According to r²SCAN+rVV10 with HSE06 band edges, Ag₃PS₄ (100) on AgSbF₆ (100) has a valence band offset ΔE_v (positive if lower in AgSbF₆) of 1.13 eV and a conduction band offset ΔE_c (positive if lower in AgSbF₆) of 0.0875 eV.

At the r²SCAN+rVV10 level, PtS (001) on MgO (100) shows an ideal work of separation (W_sep) of 0.350 J/m2, a shortest nearest-neighbour distance across the interface of 2.79 angstrom and an interface dipole of 0.207 eV.

At the r²SCAN+rVV10 with HSE06 band edges level, Bi₂GeTe₄ (0001) on WO₃ (001) shows a valence band offset ΔE_v (positive if lower in WO₃) of 2.01 eV and a conduction band offset ΔE_c (positive if lower in WO₃) of 0.693 eV.

According to r²SCAN with HSE06 band edges, the NbB₂/GaP (001) interface (remark: this method failed a lab check: a barrier's change between two contacts on one III–V crystal; this method failed a lab check: a barrier's change between two nitrides or other such compounds on Si or Ge) has an electron barrier height of 1.04 eV and a hole barrier height of 1.19 eV.

At the r²SCAN+rVV10 with HSE06 band edges level, Mg₂NF (101) on AlGa₃N₄ (010) [wurtzite (11-20)] shows a valence band offset ΔE_v (positive if lower in AlGa₃N₄) of 0.422 eV and a conduction band offset ΔE_c (positive if lower in AlGa₃N₄) of 0.362 eV.

At the r²SCAN+rVV10 with HSE06 band edges level, the Mo (110)/rock salt-type LiCl (110) interface shows an electron barrier height of 2.95 eV.

At the r²SCAN+rVV10 with HSE06 band edges level, I4/mmm SrO2(001) on F-43m BN(100), fit 2 shows a valence band offset ΔE_v (positive if lower in BN) of 0.210 eV and a conduction band offset ΔE_c (positive if lower in BN) of -0.877 eV.

At the r²SCAN+rVV10 level, NiAl(110) on TaN-ended TaN(10−11) (tungsten carbide structure) shows a separation work of 2.73 J/m2, a work of adhesion W_ad (at most 2γ_metal) of 2.73 J/m2, a contact angle of 68.4 deg and a film–substrate separation of 2.17 angstrom.

According to r²SCAN+rVV10, P63mc AlN(0001)A on P-3m1 CaMg2N2(0001) has an ideal work of separation (W_sep) of 2.31 J/m2, a shortest nearest-neighbour distance across the interface of 1.95 angstrom and an interface dipole of 0.267 eV.

According to r²SCAN+rVV10, In2Se3-tet on arsenene has an areal binding energy of 11.8 meV Å⁻², an interfacial distance of 3.62 angstrom and an interface dipole of 0.00360 eV.

At the r²SCAN+rVV10 level, a vertical CaFI/MoO₃ heterostructure of monolayers (remark: unreliable, as it has next to no gap) shows an areal binding energy of 7.49 meV Å⁻², an interfacial distance of 3.20 angstrom and an interface dipole of -0.378 eV.

At the r²SCAN+rVV10 with HSE06 band edges level, PaOBr₃ (001) on RbDyS₂ (101̄4) (remark: 4f levels left out) shows a valence band offset ΔE_v (positive if lower in RbDyS₂) of -1.94 eV and a conduction band offset ΔE_c (positive if lower in RbDyS₂) of -2.28 eV.